Simulation summary

r2SCAN+rVV10 gives Cs2HgCd2Te4 (Ibam) a magnetic moment per atom of 0.0 Bohr magnetons per atom.
r2SCAN+rVV10 gives CaHf3N4 (R-3m) a magnetic moment per atom of 0.0 Bohr magnetons per atom.
r2SCAN meta-GGA gives Hf2Zr7InC8Sb (P-6m2) a magnetic moment per atom of 0.0 Bohr magnetons per atom.
r2SCAN meta-GGA gives CaCoNiSi2 (I-4m2) (remark: the magnetic order is undecided) a magnetic moment per atom of 0.0 Bohr magnetons per atom.
r2SCAN meta-GGA gives Na5SiO3N (P21/m) a magnetic moment per atom of 0.0 Bohr magnetons per atom.
r2SCAN meta-GGA predicts that Sc4Zr2Ti3Al19 (Pmmm) (remark: the magnetic order is undecided) has a magnetic moment per atom of 0.0 Bohr magnetons per atom.
r2SCAN+rVV10 predicts that Ta5Se2 (P4/mnc) has a magnetic moment per atom of 0.0 Bohr magnetons per atom.
r2SCAN meta-GGA gives Tl9GaTi3O12 (P21) a magnetic moment per atom of 0.0 Bohr magnetons per atom.
HSE06 hybrid DFT predicts that SrCeGd11Cu3O24 (P-1) (remark: the magnetic order is undecided) has a magnetic moment per atom of 0.2 Bohr magnetons per atom.
r2SCAN meta-GGA predicts that Pr10Ge6O27 (P1) (remark: 4f moments left out) has a magnetic moment per atom of 0.0 Bohr magnetons per atom.
r2SCAN+rVV10 gives LaCo2B2 (I4/mmm) a magnetic moment per atom of 0.0 Bohr magnetons per atom.
DFT (PBEsol) predicts that NaLi5Zn6V5SbO24 (P1) has a magnetic moment per atom of 0.0 Bohr magnetons per atom.
r2SCAN meta-GGA predicts that epsilon-bismuth oxide has a magnetic moment per atom of 0.0 Bohr magnetons per atom.
r2SCAN+rVV10 predicts that Ti13W2O32 (C2) has a magnetic moment per atom of 0.0 Bohr magnetons per atom.
DFT (PBEsol) predicts that AcTaO4 (Cmc21) has a magnetic moment per atom of 0.0 Bohr magnetons per atom.
r2SCAN+U gives nickel sulfate (Cmcm) a magnetic moment per atom of 0.0 Bohr magnetons per atom.